DFT results

| Compound | System | Theory | Remark | ΔE relative to wurtzite [meV per formula unit] |
|---|---|---|---|---|
| rock salt-type Al0.75Sc0.25N:Ga (33.3% of cations) | no applied stress, one SQS realization with cell contents Al20Ga16Sc12N48 | HSE06 on r2SCAN+rVV10 geometries | the same calculation in r2SCAN+rVV10 missed its lab check | 343.1 |
| layered hexagonal Ga0.75Sc0.25N alloyed with In (8.33% of the cation sublattice), flat layers imposed | no applied stress, one SQS realization with cell contents Ga32Sc12In4N48 | DFT (PBEsol) | not checked against measurements | 241.8 |
| rock salt-type ZnO:Sr (25% of cations) | no applied stress, one SQS realization with cell contents Zn36Sr12O48 | HSE06 on r2SCAN+rVV10 geometries | the same calculation in r2SCAN+rVV10 missed its lab check | 205.5 |
| zinc-blende-type GaN alloyed with In at a cation fraction of 50% | no applied stress, one SQS realization with cell contents Ga24In24N48 | DFT (PBEsol) | not checked against measurements | 11.2 |
| layered hexagonal AlN alloyed with In (25% of the cation sublattice), flat layers imposed | no applied stress, one SQS realization with cell contents Al36In12N48 | DFT-LDA | not checked against measurements | 306.1 |
| Zn+Zr co-substituted rocksalt AlN (cation-site fractions: 8.33% Zn, 8.33% Zr) | no applied stress, one SQS realization with cell contents Al40Zn4Zr4N48 | DFT (PBEsol) | the same calculation in r2SCAN+rVV10 missed its lab check | 208.5 |
| layered hexagonal AlN alloyed with B (2.08% of the cation sublattice), flat layers imposed | no applied stress, one SQS realization with cell contents Al47BN48 | HSE06 on r2SCAN+rVV10 geometries | not checked against measurements | 235.7 |
| ZB GaN containing 25% magnesium and 12.5% tantalum (cation basis) | no applied stress, one SQS realization with cell contents Ga30Mg12Ta6N48 | r2SCAN meta-GGA | not checked against measurements | 62.0 |
| layered hexagonal (held flat) Al0.75Sc0.25N with In on 2.08% of the cation sites | stress-free, one quasi-random Al35Sc12InN48 cell | r2SCAN meta-GGA | not checked against measurements | 135.1 |
| layered hexagonal Ga0.75Sc0.25N alloyed with Y (2.08% of the cation sublattice), flat layers imposed | no applied stress, one SQS realization with cell contents Ga35Sc12YN48 | DFT-LDA | not checked against measurements | 240.6 |
| layered hexagonal Al0.67Sc0.33N alloyed with Mg and Hf (8.33% and 8.33% of the cation sublattice, respectively), flat layers imposed | no applied stress, one SQS realization with cell contents Al24Sc16Hf4Mg4N48 | r2SCAN meta-GGA | not checked against measurements | 30.9 |
| rock salt-type AlN:Ga (50% of cations) | no applied stress, one SQS realization with cell contents Al24Ga24N48 | DFT-LDA | the same calculation in r2SCAN+rVV10 missed its lab check | 580.7 |
| zinc blende Zn0.67Mg0.33O with Ge on 2.08% of the cation sites and compensating vacancies on 2.08% of the cation sites | stress-free, one quasi-random Zn30Mg16GeO48 cell | DFT-LDA | not checked against measurements | 28.2 |
| layered hexagonal AlN alloyed with Ca and Hf (8.33% and 8.33% of the cation sublattice, respectively), flat layers imposed | no applied stress, one SQS realization with cell contents Al40Ca4Hf4N48 | DFT-LDA | not checked against measurements | 145.7 |
| layered hexagonal (held flat) AlN with Dy on 33.3% of the cation sites | stress-free, one quasi-random Al32Dy16N48 cell | HSE06 on r2SCAN+rVV10 geometries | not checked against measurements | 221.5 |
| layered hexagonal GaN alloyed with B (16.7% of the cation sublattice), flat layers imposed | no applied stress, one SQS realization with cell contents Ga40B8N48 | r2SCAN meta-GGA | not checked against measurements | 384.2 |
| GaN:Be,O (layered hexagonal, planarity enforced, Be = 2.08% of cations, O = 2.08% of anions) | no applied stress, one SQS realization with cell contents Ga47BeN47O | DFT-LDA | not checked against measurements | 473.6 |
| layered hexagonal GaN alloyed with B (25% of the cation sublattice), flat layers imposed | no applied stress, one SQS realization with cell contents Ga36B12N48 | DFT-LDA | not checked against measurements | 375.4 |
| zinc blende GaN with Mg on 4.17% of the cation sites and Ti on 4.17% of the cation sites | stress-free, one quasi-random Ga44Mg2Ti2N48 cell | DFT-LDA | not checked against measurements | 21.8 |
| rock salt GaN with compensating vacancies on 2.08% of the cation sites and compensating vacancies on 2.08% of the N sites | stress-free, Ga47N47 cell | HSE06 on r2SCAN+rVV10 geometries | the same calculation in r2SCAN+rVV10 missed its lab check | 844.1 |
| Mg+Mo co-substituted rocksalt AlN (cation-site fractions: 25% Mg, 8.33% Mo) | no applied stress, one SQS realization with cell contents Al32Mg12Mo4N48 | r2SCAN meta-GGA | the same calculation in r2SCAN+rVV10 missed its lab check | 124.6 |
| GaN constrained to the flat-layered hexagonal structure and containing 6.25% Be on a cation basis plus compensating V_N on 2.08% of the N sublattice | no applied stress, one SQS realization with cell contents Ga45Be3N47 | DFT-LDA | not checked against measurements | 441.9 |
| ZB AlN containing 25% zinc and 12.5% tantalum (cation basis) | no applied stress, one SQS realization with cell contents Al30Zn12Ta6N48 | HSE06 on r2SCAN+rVV10 geometries | not checked against measurements | 69.6 |
| layered hexagonal (held flat) GaN with Zn on 16.7% of the cation sites and Nb on 8.33% of the cation sites | stress-free, one quasi-random Ga36Zn8Nb4N48 cell | HSE06 on r2SCAN+rVV10 geometries | not checked against measurements | 370.8 |
| layered hexagonal AlN alloyed with Sc (50% of the cation sublattice), flat layers imposed | no applied stress, one SQS realization with cell contents Al24Sc24N48 | r2SCAN+rVV10 | not checked against measurements | 12.8 |
| layered hexagonal GaN alloyed with Sr and Zr (8.33% and 8.33% of the cation sublattice, respectively), flat layers imposed | no applied stress, one SQS realization with cell contents Ga40Sr4Zr4N48 | DFT (PBEsol) | not checked against measurements | 353.7 |
| layered hexagonal (held flat) GaN with Mg on 8.33% of the cation sites and Hf on 8.33% of the cation sites | stress-free, one quasi-random Ga40Mg4Hf4N48 cell | DFT (PBEsol) | not checked against measurements | 322.3 |
| ZB AlN containing 16.7% calcium and 16.7% zirconium (cation basis) | no applied stress, one SQS realization with cell contents Al32Ca8Zr8N48 | DFT (PBEsol) | not checked against measurements | 71.2 |
| layered hexagonal AlN alloyed with Zn and V (25% and 12.5% of the cation sublattice, respectively), flat layers imposed | no applied stress, one SQS realization with cell contents Al30Zn12V6N48 | DFT (PBEsol) | not checked against measurements | 153.0 |
| rock salt GaN with Er on 50% of the cation sites | stress-free, one quasi-random Ga24Er24N48 cell | r2SCAN meta-GGA | the same calculation in r2SCAN+rVV10 missed its lab check | 271.0 |
| vacancy-compensated Ti-doped rocksalt ZnO (Ti on 2.08% and vacancies on 2.08% of all cation sites) | no applied stress, one SQS realization with cell contents Zn46TiO48 | HSE06 on r2SCAN+rVV10 geometries | the same calculation in r2SCAN+rVV10 missed its lab check | 222.9 |
| hafnium-doped, cation-deficient GaN, hexagonal BN-like polymorph with planarity enforced, 18.8% dopant and 6.25% compensating vacancies on cation sites | no applied stress, one SQS realization with cell contents Ga36Hf9N48 | r2SCAN+rVV10 | not checked against measurements | 231.8 |